## clean Co(0001), ordered monolayer of the phosphonic acid C10H6F17O3P (R-PO(OH)2 → RPO3H* + ½ H2, R = 1H,1H,2H,2H-perfluorodecyl), 2.72 molecules per nm², 1 per cell
r²SCAN+rVV10 on rev-vdW-DF2 geometries results
remark: not checked against measurements; uncertain by about 0.2 μB
change in the ferromagnetic slab's spin magnetic moment on monolayer formation: 0.7 μB per molecule

## clean Ni(111), ordered monolayer of the carboxylic acid C13H26O2 (R-COOH → RCOO* + ½ H2, R = dodecyl), 4.81 molecules per nm², 1 per cell
r²SCAN+rVV10 on rev-vdW-DF2 geometries results
remark: not checked against measurements; uncertain by about 0.2 μB
change in the ferromagnetic slab's spin magnetic moment on monolayer formation: 0.0 μB per molecule